Calculated properties

SrCa2YSe4 in P2/m, neutral strontium interstitial (Sr_i), 32-atom host supercell
functional: r2SCAN
density of states within about 0.4 eV of the Fermi energy: 0.324 states/eV per atom

CaCuO2 in P4/mmm, Cd substituting for Cu, 25% Cd
functional: PBEsol
density of states within about 0.4 eV of the Fermi energy: 0.140 states/eV per atom

MnGa2SbO8 in Cmmm, indium atom occupying a gallium lattice site (InGa), 1/4 substitution
functional: MS-PBEl
density of states within about 0.4 eV of the Fermi energy: 0.295 states/eV per atom
electron spin polarization in an energy window around E_F: 65.79 %
total magnetic moment per cell: 4.012 Bohr magnetons
largest atomic spin magnetic moment: 2.562 Bohr magnetons

HfTa5W6 in C2/m, neutral O interstitial, 24-atom cell
functional: PBEsol
density of states within about 0.4 eV of the Fermi energy: 0.677 states/eV per atom

MnNiZn6 in P4/mmm, neutral zinc monovacancy (VZn) (site 2 of 2), 32-atom host supercell
functional: r²SCAN+rVV10
density of states within about 0.4 eV of the Fermi energy: 0.358 states/eV per atom
electron spin polarization in an energy window around E_F: -13.90 %
total magnetic moment per cell: 13.61 Bohr magnetons
largest atomic spin magnetic moment: 3.647 Bohr magnetons

FeMnAl2 in P4/mmm
functional: PBEsol
density of states within about 0.4 eV of the Fermi energy: 0.896 states/eV per atom
electron spin polarization in an energy window around E_F: -44.43 %
largest atomic spin magnetic moment: 2.174 Bohr magnetons

ZrTi3Au4 in P4mm, hafnium atom occupying a zirconium lattice site (HfZr), 1/4 substitution
functional: r²SCAN+SOC
density of states within about 0.4 eV of the Fermi energy: 0.547 states/eV per atom

Ir2Si in Pnma
functional: HSE06
density of states within about 0.4 eV of the Fermi energy: 0.338 states/eV per atom

Ta3S4 in P6_3/m
functional: LDA
density of states within about 0.4 eV of the Fermi energy: 0.397 states/eV per atom

Sc3PTe in P-1, neutral scandium monovacancy (VSc) (site 1 of 3), 30-atom host supercell
functional: r2SCAN
density of states within about 0.4 eV of the Fermi energy: 0.709 states/eV per atom

NaPoSeS in F222
functional: AM05
density of states within about 0.4 eV of the Fermi energy: 0.232 states/eV per atom

Pt7Cu in Fm-3m
functional: r²SCAN+rVV10+SOC
density of states within about 0.4 eV of the Fermi energy: 1.068 states/eV per atom

ZrTiPd in I4mm
functional: r²SCAN-L
density of states within about 0.4 eV of the Fermi energy: 0.800 states/eV per atom

Ti3Nb2W2N7 in P3m1
functional: PBEsol
density of states within about 0.4 eV of the Fermi energy: 0.376 states/eV per atom

TaTi2Sn2Se10 in P3m1, P substituting for Se (site 9 of 10), 1 in 30
functional: optB88-vdW
density of states within about 0.4 eV of the Fermi energy: 0.396 states/eV per atom

CaZnIn5 in P4/mmm, hafnium atom occupying a calcium lattice site (HfCa), 1/4 substitution
functional: rev-vdW-DF2
density of states within about 0.4 eV of the Fermi energy: 0.409 states/eV per atom

BaMgGa in P4/nmm, cadmium atom occupying a gallium lattice site (CdGa), 1/8 substitution
functional: LDA
density of states within about 0.4 eV of the Fermi energy: 0.713 states/eV per atom

ZrNi4Ga in F-43m, lead atom occupying a gallium lattice site (PbGa), 1/4 substitution
functional: MS0
density of states within about 0.4 eV of the Fermi energy: 0.729 states/eV per atom

HfIrGa5 in P4/mmm
functional: r2SCAN
density of states within about 0.4 eV of the Fermi energy: 0.334 states/eV per atom

ZrAsS in C2/m
functional: HISS
density of states within about 0.4 eV of the Fermi energy: 0.114 states/eV per atom

HfPdCuIn in F-43m
functional: PBEsol
density of states within about 0.4 eV of the Fermi energy: 0.399 states/eV per atom

Sn8Ge3Si5 in Pm, As substituting for Si (site 3 of 5), 1 in 10
functional: HSE12s
density of states within about 0.4 eV of the Fermi energy: 0.112 states/eV per atom

Fe3Co4Ni5 in P2/m
functional: r2SCAN
density of states within about 0.4 eV of the Fermi energy: 0.649 states/eV per atom
electron spin polarization in an energy window around E_F: -58.46 %
largest atomic spin magnetic moment: 3.056 Bohr magnetons

Ca2Pt3NiGe4 in P-4m2, neutral Ge vacancy (site 2 of 3), 30-atom cell
functional: PBEsol
density of states within about 0.4 eV of the Fermi energy: 0.550 states/eV per atom